Simulation summary

crystal & case & functional & remark & result \\
\hline
non-crystalline In-Zn oxide of metal composition In:Zn = 2:1 & 12 non-hydroxyl O atoms (those within 4 Å of the defect) at interstitial H (charge +1; as a hydroxyl; nearest metals Zn at 2.4 Å, In at 2.6 Å, Zn at 2.8 Å, In at 2.9 Å and In at 2.9 Å) & DFT (r2SCAN) & not checked against measurements; a learned potential made the glass; without the cell's charged background, about 0.2 eV higher per unit of positive charge & average defect-induced change in the initial-state O 1s binding energy of the same atoms 0.14 eV \\
a-InGaZnO (In:Ga:Zn = 1:2:1) & 11 O atoms (those within 4 Å of the defect) at an O vacancy holding one H (charge +1; as H on metal; the missing O was bonded to 1 In and 2 Ga; nearest metals Ga at 1.9 Å, In at 2.1 Å, Ga at 2.4 Å, Zn at 2.8 Å and In at 3.6 Å) & DFT (r2SCAN) & not checked against measurements; a learned potential made the glass; without the cell's charged background, about 0.2 eV higher per unit of positive charge & average defect-induced change in the initial-state O 1s binding energy of the same atoms 0.26 eV \\
non-crystalline In-Zn oxide of metal composition In:Zn = 1:5 & 13 O atoms (those within 4 Å of the defect) at an O vacancy (charge +2; the missing O was bonded to 2 In and 2 Zn; nearest metals Zn at 2.0 Å, In at 2.4 Å, Zn at 2.6 Å, In at 2.9 Å and Zn at 3.3 Å) & DFT (r2SCAN) & not checked against measurements; a learned potential made the glass; without the cell's charged background, about 0.2 eV higher per unit of positive charge & average defect-induced change in the initial-state O 1s binding energy of the same atoms 0.25 eV \\
a-InGaZnO (In:Ga:Zn = 1:4:1) & 13 O atoms (those within 4 Å of the defect) at an O vacancy holding one H (charge -1; as H on metal; the missing O was bonded to 1 In and 3 Ga; nearest metals Ga at 1.8 Å, Ga at 2.0 Å, In at 2.5 Å, Ga at 2.5 Å and Ga at 3.1 Å) & DFT (r2SCAN) & not checked against measurements; a learned potential made the glass; metals trap two of the electrons, and in HSE06 such forms are almost never as stable as charge +1; without the cell's charged background, about 0.2 eV higher per unit of positive charge & average defect-induced change in the initial-state O 1s binding energy of the same atoms -0.07 eV \\
a-InGaZnO (In:Ga:Zn = 3:2:1) & 13 O atoms (those within 4 Å of the defect) at an O vacancy holding one H (charge +1; as H on metal; the missing O was bonded to 2 In, 1 Ga and 1 Zn; nearest metals In at 2.0 Å, In at 2.1 Å, Ga at 2.7 Å, Zn at 2.9 Å and Zn at 3.0 Å) & DFT (r2SCAN) & not checked against measurements; a learned potential made the glass; without the cell's charged background, about 0.2 eV higher per unit of positive charge & average defect-induced change in the initial-state O 1s binding energy of the same atoms -0.07 eV \\
non-crystalline InGaZnO4 & 19 O atoms (those within 4 Å of the defect) at an O vacancy with one H 3.4 Å away (charge -1; as H on metal; the missing O was bonded to 3 In and 1 Ga; the metals nearest to the vacant site are Ga at 1.5 Å, Zn at 1.9 Å, Ga at 2.2 Å, Zn at 3.2 Å and Ga at 3.3 Å) & DFT (r2SCAN) & not checked against measurements; a learned potential made the glass; metals trap two of the electrons, and in HSE06 such forms are almost never as stable as charge +1; without the cell's charged background, about 0.2 eV higher per unit of positive charge & average defect-induced change in the initial-state O 1s binding energy of the same atoms -0.10 eV \\
amorphous Ga-Zn oxide (Ga:Zn = 5:1) & 12 O atoms (those within 4 Å of the defect) at an O vacancy (charge 0; the missing O was bonded to 2 Ga and 1 Zn; nearest metals Ga at 1.3 Å, Zn at 1.8 Å, Ga at 2.4 Å, Ga at 2.9 Å and Zn at 3.5 Å) & DFT (r2SCAN) & not checked against measurements; a learned potential made the glass & average defect-induced change in the initial-state O 1s binding energy of the same atoms 0.06 eV \\
a-InGaZnO (In:Ga:Zn = 2:1:2) & 91 O atoms, quenched sample no. 6, free of defects & DFT (r2SCAN) & not checked against measurements; a learned potential made the glass & initial-state ΔBE(O 1s), avg. of the 15 atoms bonded to 3 In + 1 Zn vs. avg. of all O 0.11 eV; initial-state ΔBE(O 1s), avg. of the 4 atoms bonded to 1 In + 2 Ga vs. avg. of all O 0.17 eV; mean O 1s core-level binding-energy shift for the 8 sites with 1 In, 1 Ga and 1 Zn nearest neighbors (initial state, relative to the mean of all O sites) -0.27 eV; mean O 1s core-level binding-energy shift for the 12 sites with 1 In, 1 Ga and 2 Zn nearest neighbors (initial state, relative to the mean of all O sites) 0.26 eV; initial-state ΔBE(O 1s), avg. of the 4 atoms bonded to 1 In + 3 Zn vs. avg. of all O 0.29 eV \\
non-crystalline In-Ga oxide of metal composition In:Ga = 1:1 & 13 O atoms (those within 4 Å of the defect) at an O vacancy holding one H (charge -1; as H on metal; the missing O was bonded to 1 In and 2 Ga; nearest metals Ga at 1.6 Å, Ga at 1.6 Å, In at 2.3 Å, In at 3.4 Å and Ga at 3.6 Å) & DFT (r2SCAN) & not checked against measurements; a learned potential made the glass; metals trap two of the electrons, and in HSE06 such forms are almost never as stable as charge +1; without the cell's charged background, about 0.2 eV higher per unit of positive charge & average defect-induced change in the initial-state O 1s binding energy of the same atoms -0.18 eV \\
a-InGaZnO (In:Ga:Zn = 1:1:2) & 11 O atoms (those within 4 Å of the defect) at an O vacancy holding one H (charge -1; as H on metal; the missing O was bonded to 2 In and 2 Zn; nearest metals Zn at 1.9 Å, In at 2.1 Å, Zn at 2.7 Å, In at 3.0 Å and Ga at 3.2 Å) & DFT (r2SCAN) & not checked against measurements; a learned potential made the glass; metals trap two of the electrons, and in HSE06 such forms are almost never as stable as charge +1; without the cell's charged background, about 0.2 eV higher per unit of positive charge & average defect-induced change in the initial-state O 1s binding energy of the same atoms 0.13 eV \\